Calculated properties

| crystal | symmetry | case | theory | remark | result |
|---|---|---|---|---|---|
| TaRh5Ga4 | P4/mmm | neutral Ta-on-Ga antisite (site 1 of 2), 40-atom cell | DFT (PBEsol) | - | density of states within about 0.4 eV of the Fermi energy 0.412 states/eV per atom |
| monoclinic LiPoO₂Br | No. 11 | - | HSE06 hybrid DFT | - | volume per atom 18.8 Å^3/atom |
| orthorhombic CsFe₂Se₃(1 1 0) slab | No. 63 | 14.8-Å-thick slab | HSE06 hybrid DFT | doubtful: it includes the strain energy of another functional's geometry | surface energy 0.02 J m⁻² |
| monoclinic Hf₃S₂SeTe₃ | No. 8 | nanosheet, 2-layer stack | r2SCAN+D3(BJ)-ATM | - | energy of cleavage 0.25 J m⁻² |
| trigonal Fe₃Co₅(112̄0) slab | No. 156 | 3.7-Å-thick slab | HSE06 hybrid DFT | - | E_vac − E_F 3.93 eV |
| orthorhombic LiBi₃O₄At₂(1 1 0) slab | No. 38 | 5.9-Å-thick slab | r2SCAN+D3(BJ) | - | surface energy 0.63 J m⁻² |
| monoclinic Hf₃TiN₄ | No. 12 | neutral N vacancy (site 4 of 5), 48-atom supercell, referenced to the pure elements | PET-OMat-S (machine-learned potential) | - | defect formation energy 3.38 eV |
| Sr7Pd2Ag2 | Imm2 | neutral Ag vacancy (7-fold site), 33-atom cell, from the pure elements | r2SCAN meta-GGA | - | defect formation energy 0.51 eV |
| Y2CoMnO6 | P21/c | (010) surface, 5.6 Å film | HSE12s | doubtful: this k-mesh is coarse for a metal | E_vac − E_VBM 6.96 eV |
| rhombohedral RbLaS₂(112̄0) slab | No. 166 | 4.3-Å-thick slab | HSE06 hybrid DFT | - | electron affinity (EA) 1.58 eV |
| Pt6PdNi | P4/mmm | neutral Pt vacancy (next to 4 Ni and 8 Pt), 32-atom cell | DFT (PBEsol) | - | density of states within about 0.4 eV of the Fermi energy 1.409 states/eV per atom; spin polarization ratio near the Fermi energy -16.54 %; total magnetic moment per cell 6.905 μB; highest spin moment of any atom 0.826 μB |
| trigonal AgMnSe₂(101̄0) slab | No. 164 | 13.0-Å-thick slab | optB88-vdW | - | density of states within about 0.2 eV of the Fermi energy 0.348 states/eV per atom; spin polarization ratio near the Fermi energy 99.18 %; highest spin moment of any atom 4.085 μB |
| trigonal InB₃N₄ | No. 156 | - | HSE06 hybrid DFT | - | calculated smallest direct gap 1.107 eV |
| orthorhombic Nb₈Pd(0 0 1) slab | No. 69 | 6.9-Å-thick slab | DFT (PBEsol) | - | density of states within about 0.2 eV of the Fermi energy 1.300 states/eV per atom |
| VB2F8 | C2/m | - | HSE12s | doubtful | calculated maximum bandgap in the neighbourhood of the Fermi energy 6.370 eV |
| Sc2Ta5VRu8 | I4/mmm | - | DFT (PBEsol) | - | magnetization M 0.11 μ_B/atom |
| TaIrSi | Pnma | (110) surface, 9.7 Å film | DFT (PBEsol) | - | surface energy 3.04 J m⁻² |
| orthorhombic WMo₂Ge₄Si₂ | No. 42 | - | DFT (PBEsol) | - | frequency of the lowest Γ-point optical mode (negative values denote imaginary frequencies) 117.2 1/cm |
| orthorhombic Nb₆Mo₅Ge | No. 71 | - | r2SCAN meta-GGA | - | density of states within about 0.4 eV of the Fermi energy 0.587 states/eV per atom |
| Ti5Si3 | P63/mcm | Lu substituting for Ti (8-fold site), 1 in 20 | mBEEF | doubtful: it includes the strain energy of another functional's geometry | substitutional energy 1.84 eV |
| SrRh2Sn2 | I4/mmm | (100) surface, 8.8 Å film | rev-vdW-DF2 | - | E_vac − E_F 3.98 eV |
| monoclinic barium silicide(0 1 0) slab | No. 12 | 6.3-Å-thick slab | PET-MAD-S 1.6 (machine-learned potential) | - | surface energy 0.58 J m⁻² |
| monoclinic Be₂Sn₂P₃As | No. 5 | - | N12 | - | calculated maximum bandgap in the neighbourhood of the Fermi energy 0.821 eV; calculated electronic gap between occupied and empty levels 0.821 eV |
| rhombohedral BaSr₂Si₃O₉ | No. 160 | - | optB86b-vdW | doubtful: it includes the strain energy of another functional's geometry | alloy formation enthalpy from the R3̄m parent compounds BaSiO₃ and SrSiO₃ 11.31 meV per atom |
| Ga2Se5 | C2/m | - | PET-OMAD-S+D3(BJ) (machine-learned potential) | - | compression modulus 33 GPa |
| tetragonal MgLaRhGe₂(1 0 0) slab | No. 119 | 6.2-Å-thick slab | DFT (PBEsol) | - | E_vac − E_F 3.69 eV |
| monoclinic Sc₅SiS₅ | No. 12 | - | DFT (PBEsol) | - | density of states within about 0.4 eV of the Fermi energy 0.212 states/eV per atom |
| tetragonal ScPdGa₅ | No. 123 | - | r2SCAN+rVV10 | - | density of states within about 0.4 eV of the Fermi energy 0.310 states/eV per atom |
| cubic Ba₂CuPoO₆ | No. 225 | neutral Po vacancy, 40-atom supercell | DFT (PBEsol) | - | density of states within about 0.4 eV of the Fermi energy 0.684 states/eV per atom |
| Cu4ZnCdSi2S4Se4 | P1 | - | AM05 | - | conduction-band effective mass 0.15 m₀ |
| Cu5In | P-62m | (10-10) surface, 15.9 Å film | r2SCAN+D3(BJ)-ATM | - | density of states within about 0.2 eV of the Fermi energy 0.319 states/eV per atom |
| tetragonal CdInAlSe₄ | No. 82 | Cl replacing Se, sublattice concentration 1/20 | r2SCAN+D3(BJ) | doubtful: it includes the strain energy of another functional's geometry | substitutional energy 0.37 eV |